DFT results

Compound	Space group	Case	Theory	Result
ScMoN2	R-3m	-	GGA-PBEsol	N(E) within ~0.2 eV of EF 0.351 states/eV per atom; mean magnitude of the group velocity on the Fermi surface 5.397 10⁵ m/s
Li2Ta2SeS3	P3m1	-	GGA-PBEsol	static εr 15
Rb2AgBiBr6	Fm-3m	-1% uniaxial strain along [111]	r2SCAN meta-GGA	E_strain 0.222 meV per atom; stress along the uniaxial loading direction (positive for tension) -0.188 GPa
OsCoSn4	I422	-	optB86b-vdW	N(E) within ~0.2 eV of EF 0.574 states/eV per atom
ordered AgZnAl0.5Ga0.5Se3	P1	-4.5% uniaxial strain along [010]	GGA-PBEsol	calculated Eg^dir 0.338 eV
CaLaNi2Si4	Amm2	-	GGA-PBEsol	cell volume per atom 17 Å³ per atom
V3GeN2	P6_3/mmc	-	GGA-PBEsol	cell volume per atom 10 Å³ per atom
La2InO2	I4/mmm	on the lattice of La2BiO2	GGA-PBEsol	N(E) within ~0.2 eV of EF 0.980 states/eV per atom